Simulation summary

According to LAK, cubic Ra2HgSeO6 (Fm-3m) has a mean density of states in a window of roughly ±0.2 eV centred on EF of 0.550 states/eV per atom.

According to DFT (r2SCAN), LaCoRh (Imma) (remark: not the ground state) has a mean density of states in a window of roughly ±0.2 eV centred on EF of 0.585 states/eV per atom, a spin polarisation near the Fermi level of -23.70 % and a maximum local spin moment of 1.735 μB.

At the DFT (r2SCAN) level, ScLaPt2Al2 (P-3m1) shows a mean density of states in a window of roughly ±0.2 eV centred on EF of 0.693 states/eV per atom.

According to r2SCAN+rVV10, orthorhombic CoB (cobalt monoboride) (Pnma) ((001)-plane biaxial strain: +0.8%) has a mean density of states in a window of roughly ±0.2 eV centred on EF of 0.205 states/eV per atom, a total energy per atom referenced to zero strain of 1.601 meV per atom and an average in-plane stress (σxx + σyy)/2 (tensile > 0) of 4.172 GPa.